First-principles data

Calculations on DyMg5Sb4 (No. 164) with DFT (r2SCAN) yield a density of 4.81 g/cm³, an energy above competing phases of 45 meV/atom and a states at Fermi level of 0.24 per eV per atom.
With DFT (r2SCAN), we obtain for Mg5Nb4O15 (No. 165) a density of 4.57 g/cm³, an energy above competing phases of 210 meV/atom and a cohesive energy of 5.99 eV/atom.
With DFT (r2SCAN), we obtain for Ag16ZnGa6B8PoS32 (I-4) a density of 4.79 g/cm³, an energy above competing phases of 42 meV/atom and a cohesive energy of 3.72 eV/atom.
With DFT (PBEsol), we obtain for Ni3In (No. 221) a density of 9.67 g/cm³, an energy above competing phases of 41 meV/atom and a states at Fermi level of 1.02 per eV per atom.
As measured, Cu3As (cubic, I-43d) has a density of 8 g/cm³. With DFT (r2SCAN), we obtain for Cu3As (No. 221) a density of 8.66 g/cm³, an energy above competing phases of 46 meV/atom, a cohesive energy of 3.60 eV/atom and a states at Fermi level of 0.28 per eV per atom.
Calculations on PrIr2Zn9 (No. 141) with DFT (r2SCAN) yield a density of 9.77 g/cm³, an energy above competing phases of 7 meV/atom and a states at Fermi level of 0.40 per eV per atom.
Calculations on Ag8In8OTe7Se8 (C2) with HSEsol yield a density of 6.05 g/cm³ and an energy above competing phases of 61 meV/atom.
With DFT (r2SCAN), we obtain for Lu8AgGe3O20 (No. 1) a density of 7.93 g/cm³, an energy above competing phases of 102 meV/atom and a cohesive energy of 6.19 eV/atom.
Calculations on ScGe (No. 63) with DFT (r2SCAN) yield a density of 5.12 g/cm³, an energy above competing phases of -41 meV/atom, a cohesive energy of 4.85 eV/atom and a states at Fermi level of 0.47 per eV per atom.
In experiments on MoSe2 (hexagonal, P63/mmc), the density is 6.9 g/cm³ (298 K). With rev-vdW-DF2, we obtain for 3R-MoSe2 (No. 160) a density of 6.86 g/cm³ and an energy above competing phases of -265 meV/atom.
Calculations on MgZr2S4 (No. 65) with DFT (r2SCAN) yield a density of 4.02 g/cm³, an energy above competing phases of 112 meV/atom, a cohesive energy of 5.26 eV/atom and a states at Fermi level of 0.31 per eV per atom.
Calculations on Y5Al3C4 (C2/m) with DFT (r2SCAN) yield a density of 4.30 g/cm³, an energy above competing phases of 144 meV/atom, a cohesive energy of 5.54 eV/atom and a states at Fermi level of 0.23 per eV per atom.